DFT results

According to rev-vdW-DF2 on r²SCAN+rVV10 geometries, one He atom in normal-density SiO<sub>2</sub> continuous random network generated by bond switching (in the ring of 9 Si and 9 O forming one cell's limiting constriction, whose centre lies 2.1 Å from the nearest atom of the undistorted network, shortest contact 2.32 Å for He···O) (remark: the same calculation in r2SCAN+rVV10 missed its lab check on average over such films; the glass is a bond-switching model) has a permeation energy barrier ΔE<sub>perm</sub> (top of the easiest pathway through the glass, with the free gas as zero) of 0.31 eV and a migration energy E<sub>m</sub> (deepest site to the peak of the lowest-barrier path across the glass) of 0.36 eV.
According to transition-state theory on rev-vdW-DF2//r²SCAN+rVV10, HfI4 adsorbed on a full inhibitor layer of pyridine (bound by pyridine → C5H4N* + ½ H2; 4.7 per nm²), less one molecule per cell, on clean tungsten (110) surface (10 Pa gas pressure, 1.48 nm² cell) (remark: not checked against measurements; it binds more strongly between the inhibitors; with estimated vibrations) has a log₁₀ of the equilibrium fractional surface coverage of the undissociated molecule at 250 °C, reactions excluded of -6.2.
According to PW6B95-D3(BJ)//ωB97X-D3(BJ), the entrance-channel complex of the gas-phase TaF<sub>5</sub> + N<sub>2</sub>H<sub>4</sub> → Ta(NH<sub>2</sub>NH)F<sub>4</sub> + HF protolysis (spin multiplicity 1) (remark: not checked against measurements) has a 298 K enthalpy referenced to the isolated reactants of -131.9 kJ mol⁻¹.
According to rev-vdW-DF2, SiCl<sub>2</sub>N(CH<sub>3</sub>)<sub>2</sub> adsorbed on the Co/Si-terminated CoSi<sub>2</sub>(110) surface (remark: this method missed its lab check) has an E<sub>f</sub> vs. CH<sub>4</sub>(g), NH<sub>3</sub>(g), SiH<sub>4</sub>(g), HCl(g) and H<sub>2</sub>(g) of -1.70 eV.
According to HSE06 hybrid DFT, V_O with added S near the a-HfO<sub>2</sub>/a-InGa<sub>3</sub>Zn<sub>2</sub>O<sub>8</sub> interface (distance from interface 1 into the amorphous HfO<sub>2</sub>: 0.2 Å) (remark: one site in one model) has a total spin moment in charge state +4 of 0.00 μ_B, a S–O bond length, the shortest bond of the S atom, in charge state +4 of 1.601 Å and a net atomic charge on the S atom from IAO population analysis, charge state +4 of 0.71 e.
At the r²SCAN on r²SCAN+rVV10 geometries level, intact adsorbed EtI on adsorbate-free Cu(111) (adsorption density 1.14 nm⁻²) shows a WF after adsorption of 3.70 eV.
At the transition-state theory on r²SCAN+rVV10 (no better than guessing on published processes) level, the initial uptake of tricarbonyl(trimethylenemethane)ruthenium after the inhibitor acetic acid (100 Pa; a full layer wherever it stays) on natively oxidised molybdenum (modelled by amorphous MoO<sub>3</sub> with 4.1 OH per square nanometre) against amorphous SiO<sub>2</sub> with 4.1 OH per square nanometre (precursor pressure of 10 Pa) (remark: this method missed its lab check on sticking probabilities; first steps on ideal surfaces, not a film's selectivity; one patch of a glass that a learned potential made; the reference surface relaxed to a lower form; the slab has a lower form; this approach missed its lab check on selectivity; uptake on SiO2 may be too high; uptake on oxidised Mo is rough) shows a log₁₀(r(oxidised Mo)/r(SiO<sub>2</sub>)), T = 150 °C of 1.9 and a log₁₀(r(oxidised Mo)/r(SiO<sub>2</sub>)), T = 250 °C of 1.9.
At the r²SCAN ΔSCF on r²SCAN+rVV10 geometries level, an N atom (bonded to 2 C and Ti, and to Al of the surface; one of 2 alike) of intact adsorbed Ti(NMe2)4 on pristine NiAl(110) (adsorption density 1.08 nm⁻²) (remark: its lab check passed, but had no case like this) shows a N 1s core-level binding energy relative to E<sub>F</sub> (calibrated against one experimental peak) of 398.24 eV.
According to r²SCAN + Kubo-Greenwood on PBEsol geometries, randomly distributed Al vacancies in tetragonal TiAl (P4/mmm, no. 123) (5.9 defects per 100 lattice sites, i.e. 12% of the Al sublattice, static lattice, directionally averaged) (remark: not checked against measurements) has a residual electrical resistivity of 45.0 micro-ohm cm and a residual resistivity per unit defect concentration of 7.6 μΩ cm per % of sites.
At the HSE06 ΔSCF on r²SCAN geometries level, an In atom (with a share of the trapped electrons; neighbours O at 2.05, 2.27, 2.29 and 2.58 Å; nearest metal Zn at 2.59 Å; 4.78 Å from the defect) at an O vacancy holding one H (charge -1; as H on metal; the missing O was bonded to 2 In and 2 Zn; nearest metals Zn at 1.9 Å, In at 1.9 Å, Zn at 2.3 Å, In at 2.6 Å and Zn at 3.7 Å) in amorphous In-Ga-Zn-O (In:Ga:Zn = 2:1:3) (remark: not checked against measurements; a learned potential made the glass; it may ionize in a larger cell; metals trap two of the electrons, and in HSE06 such forms are almost never as stable as charge +1; without the cell's charged background, about 0.2 eV higher per unit of positive charge) shows a ΔBE(In 3d) relative to the In mean in the defect-free film of -0.52 eV.
At the DFT (PBEsol) level, randomly placed Al vacancies in Al3Zr (I4/mmm) (D023 structure, 5.8 per 100 lattice sites, or 8% of the Al sites) shows a D<sub>calc</sub> of 4.08 g/cm3 and a ΔV/V<sub>0</sub> vs. the defect-free crystal with equal site count (uncertainty ≥ 0.5 percentage points) of -1.0 %.
According to DFT (PBEsol), a C atom occupying an Al lattice site in trigonal Ni<sub>2</sub>Al<sub>3</sub> (P-3m1, no. 164) (aluminum site, Wyckoff 1a) (remark: not checked against measurements) has a formation energy above that of the most favorable C site, at the Ni-rich extreme where the formation energy of a native defect falls to zero of 0.92 eV, a formation energy above that of the most favorable C site, at the Al-rich extreme where the formation energy of a native defect falls to zero of 2.21 eV and a formation energy above that of the most favorable C site, for chemical potentials at the middle of their allowed range of 1.45 eV.
According to ωB97M(2)//PBE0-D3(BJ), the gas-phase reaction MoCl → Mo + Cl has a bond dissociation enthalpy at 298 K of 371.9 kJ mol⁻¹.
According to RPBE//rev-vdW-DF2, the elementary step CHNH<sub>2</sub>* → CHNH* + H* at the Ni/Si-terminated (111) surface of NiSi has a forward activation barrier from the adsorbed reactant of 1.06 eV.
According to r²SCAN+rVV10, zinc blende AlN with Mg on 25% of the cation sites and Zr on 25% of the cation sites (stress-free, one quasi-random Al24Mg12Zr12N48 cell) has an effective coordination number (ECN) of Al of 3.9, an average bond length of Al of 1.911 Å, an effective coordination number (ECN) of Zr of 3.9, an average bond length of Zr of 2.062 Å, an effective coordination number (ECN) of Mg of 3.9 and an average bond length of Mg of 2.081 Å.
At the a mean-field microkinetic model on RPBE//rev-vdW-DF2 (worse than guessing on published processes) level, Ir deposition on an Ir(111) substrate by thermal ALD with sequential exposures to IrCl(CO)<sub>3</sub> and then CH<sub>3</sub>OH (doses: 10 Pa for 2 s then 100 Pa for 10 s, with 5 s purges) (remark: this model missed its lab check; the model has no sink for the precursor's carbon, so any that stays limits growth; no growth of Ir; that may be false, as this functional puts deposition too far uphill) shows a net growth per cycle (GPC) of Ir at 100 °C of 0.00 atoms/nm².